Computed values

Within r2SCAN meta-GGA, amorphous La53Si28Al19 oxide (remark: a learned potential made the glass) is found to have a per-atom formation energy of -3.421 eV atom⁻¹.
Within r²SCAN+D3, amorphous As39Te61 (remark: a learned potential made the glass) is found to have a per-atom formation energy of 0.113 eV atom⁻¹.
Within r²SCAN+D3, germanium-silicon-selenium glass (10 at.% Ge, 17 at.% Si and 73 at.% Se) (remark: a learned potential made the glass) is found to have a per-atom formation energy of -0.249 eV atom⁻¹.
Within r²SCAN+D3, amorphous Sb10Si7Te83 (remark: a learned potential made the glass) is found to have a per-atom formation energy of 0.068 eV atom⁻¹.